Calculated properties

Formula & Case & Functional & Remark & Result \\
\hline
bare (0001) face of ruthenium & reaction Ru(EtCp)2 → C14H17Ru* + H* (by C-H scission; Ru(EtCp)2 = bis(ethylcyclopentadienyl)ruthenium) at a full inhibitor layer of pivalic acid (bound by tBuCOOH → C5H9O2* + ½ H2; 3.8 per nm²), less one molecule per cell,, 1.57 nm² cell & r²SCAN+rVV10 & an unconfirmed saddle; the inhibitors move aside, over an unknown barrier & dTS(C–H), reacting atoms 1.63 Å; dTS(H–Ru), reacting atoms 1.70 Å; dTS(C–Ru), reacting atoms 2.35 Å \\
bare W(110) & reaction Ru(EtCp)2 → C14H17Ru* + H* (by C-H scission; Ru(EtCp)2 = bis(ethylcyclopentadienyl)ruthenium) at a full inhibitor layer of acetylacetone (enol) (bound by Hacac → C5H7O2* + ½ H2; 2.7 per nm²), less one molecule per cell,, 1.48 nm² cell & r²SCAN+rVV10 & a spectator ligand has slipped on or left its metal & dTS(C–H), reacting atoms 1.66 Å; dTS(H–W), reacting atoms 1.80 Å; dTS(C–W), reacting atoms 2.15 Å \\